Simulation summary

With DFT-r2SCAN, we obtain for a native Al interstitial in monoclinic AuAl [P2_1/m] (angle between the a and c axes of 92°) (remark: not checked against measurements; a lower path may exist; the path runs obliquely to this direction) an activation volume of migration across (001) of 4.4 Å³, a Vineyard effective frequency ν* across (001) of 2.4 THz and a magnitude of the imaginary frequency at the saddle point across (001) of 2.7 THz.
Calculations on W_Si-V_Si pair in tetragonal WSi2 [I4/mmm] with DFT-r2SCAN (remark: not checked against measurements; uses lower magnetic states in which it wasn't relaxed) yield an activation volume of migration in the basal plane of 3.4 Å³, a harmonic TST attempt frequency (Vineyard) for basal-plane hops of 10 THz and a modulus of the saddle-point imaginary phonon frequency for migration perpendicular to the c axis of 3.2 THz.